First-principles data

| Compound | System | Method | Remark | min. He ion impact energy for threshold recoil [eV] | min. Ne ion impact energy for threshold recoil [eV] | min. Ar ion impact energy for threshold recoil [eV] | min. Kr ion impact energy for threshold recoil [eV] | min. Xe ion impact energy for threshold recoil [eV] | Minimum incident electron energy to transfer the threshold recoil energy [keV] |
|---|---|---|---|---|---|---|---|---|---|
| (110) surface of tungsten, initially bare, with 21.2 hydrogen atoms added per square nanometer | recoil ejection of W from the surface, kick along the outward normal to the W atom, which has 10 W-W and 4 W-H bonds to the surface and lies 1.21 Å below the highest atom, 0.85 nm² cell at 0 K | r2SCAN molecular dynamics | this method missed its lab check on differences between elements' cohesive energies; the free atom's calculated spin isn't the real one's; it passes close to another atom; from the kinematics of one elastic head-on hit from behind, so not a sputtering threshold | 126 | 29.6 | 18.0 | 12.3 | 10.8 | 568 |
| clean Ge(100)-p(2×2) buckled-dimer surface after addition of 12.5 Cl atoms per nm² | recoil ejection of Cl from the surface, kick along the outward normal to the Cl atom, which has 1 Cl-Ge bond to the surface and is outermost, 1.28 nm² cell at 0 K | r2SCAN molecular dynamics | this method missed its lab check on differences between elements' cohesive energies; from the kinematics of one elastic head-on hit from behind, so not a sputtering threshold | 12.5 | 4.92 | 4.57 | 5.44 | 6.79 | 68.9 |
| initially clean a-InGaZnO₄ carrying 6.0 HF per square nanometre | recoil ejection of F from the surface, kick along the outward normal to the F atom, which has 1 F-Zn and 1 F-In bonds to the surface and lies 0.38 Å below the highest atom, 1.16 nm² cell at 0 K | r2SCAN molecular dynamics | not checked against measurements; the fragment may still share charge with the slab where its flight was stopped; a learned potential made the glass; from the kinematics of one elastic head-on hit from behind, so not a sputtering threshold | 10.4 | 6.01 | 6.88 | 9.97 | 13.6 | 49.6 |
| a-Al₂O₃ with F (reconstructed) | recoil ejection of O from the surface, kick along the outward normal to the O atom, which has 2 O-Al bonds to the surface and lies 2.28 Å below the highest atom, 1.11 nm² cell at 0 K | r2SCAN molecular dynamics | not checked against measurements; a learned potential made the glass; from the kinematics of one elastic head-on hit from behind, so not a sputtering threshold | 16.7 | 10.8 | 13.1 | 19.8 | 27.6 | 72.7 |
| (0001) surface of ruthenium, initially bare, with 1.3 sulfur atoms added per square nanometer | recoil ejection of S from the surface, kick along the outward normal to the S atom, which has 3 S-Ru bonds to the surface and is outermost, 0.76 nm² cell at 0 K | r2SCAN molecular dynamics | this method missed its lab check on differences between elements' cohesive energies; from the kinematics of one elastic head-on hit from behind, so not a sputtering threshold | 15.9 | 6.62 | 6.36 | 7.85 | 9.96 | 84.8 |
| fluorinated bixbyite In2O3(111), with 10.1 F per nm² | recoil ejection of O from the surface, kick along the outward normal to the O atom, which has 4 O-In bonds to the surface and lies 2.36 Å below the highest atom, 1.78 nm² cell at 0 K | r2SCAN molecular dynamics | not checked against measurements; from the kinematics of one elastic head-on hit from behind, so not a sputtering threshold | 13.0 | 8.41 | 10.2 | 15.4 | 21.4 | 57.3 |
| rearranged form of bare monoclinic HfO2(001) | recoil ejection of Hf from the surface, kick 50° from the outward normal at a random open azimuth to the Hf atom, which has 5 Hf-O bonds to the surface and lies 0.92 Å below the highest atom, 1.06 nm² cell at 0 K | r2SCAN molecular dynamics | not checked against measurements; may be off, as the trajectory didn't conserve energy well; it passes close to another atom; a weaker kick sends it skimming sideways, and might free it in the end; from the kinematics of one elastic head-on hit from behind, so not a sputtering threshold | 472 | 111 | 67.7 | 46.5 | 41.4 | 1390 |
| H-covered Si(110) with one H adsorbed on each first-layer Si atom | recoil ejection of H from the surface, kick 25° from the outward normal at a random open azimuth to the H atom, which has 1 H-Si bond to the surface and is outermost, 1.25 nm² cell at 0 K | r2SCAN molecular dynamics | this method missed its lab check on differences between elements' cohesive energies; from the kinematics of one elastic head-on hit from behind, so not a sputtering threshold | 5.70 | 20.2 | 38.2 | 78.0 | 121 | 1.68 |